* NiMnSe2 in P-3m1, (10-12) surface, ending in Se over NiMn, from the bulk band edges: DFT-HSE06 ionization energy 5.20 eV
* Ag2AsCuS4(110) in I-4, top layer S, then AgCu, from the bulk band edges: DFT-HSE06 ionization energy 6.55 eV
* Te4V(100) in P4/mcc, top layer Te, then Te and V, from the bulk band edges: DFT-HSE06 ionization energy 4.72 eV
* As4GeTe7(0001) in P-3m1, top layer Te, then As, Te and Ge, from the bulk band edges: r²SCAN+rVV10 ionization energy 4.67 eV
* layered perovskite O4Sr2Ti(001), top layer O, then Sr, from the bulk band edges: DFT-HSE06 ionization energy 4.73 eV
* CuS3SmSr(001) in Pnma, top layer a half layer of Sr, then S, from the bulk band edges: DFT-r2SCAN (remark: 4f levels left out) ionization energy 2.51 eV
* H6K2N3Na(001) in P42/m, top layer a half layer of K, then 2 H, from the bulk band edges: DFT-HSE06 ionization energy 4.62 eV
* K(NH3)2NH2 in C2221, (100) surface, ending in half a plane of K over 2 H, from the bulk band edges: DFT-HSE06 ionization energy 3.83 eV
* Na3SbO3 in I-43m, (100) surface, ending in Na over 2 Na, from the bulk band edges: DFT-r2SCAN ionization energy 4.25 eV
* AsS2Te(010) in P1, top layer S, then Te, from the bulk band edges: DFT-HSE06 ionization energy 5.24 eV
* InLiMgMo3O12(01-1) in P-1, top layer 3 O, then 2 O and LiMgInO, from the bulk band edges: DFT-HSE06 ionization energy 8.31 eV
* half-Heusler AuScSn(311) in F-43m, top layer a half layer of Au, then Sc, from the bulk band edges: DFT-HSE06 ionization energy 3.46 eV
* IO2F in P212121, (001) surface, ending in O over F, from the bulk band edges: r²SCAN+rVV10 ionization energy 9.10 eV
* Ge3O8Sr2(31-1) in C2/m, top layer O, then O and Ge, from the bulk band edges: DFT-HSE06 ionization energy 7.32 eV
* Al4SbAs3 in P-43m, (100) surface, ending in half a plane of SbAs over 2 Al, from the bulk band edges: DFT-HSE06 ionization energy 5.73 eV
* S3Sr(011) in Aea2, top layer Sr, then 2 S, from the bulk band edges: r²SCAN+rVV10 ionization energy 4.22 eV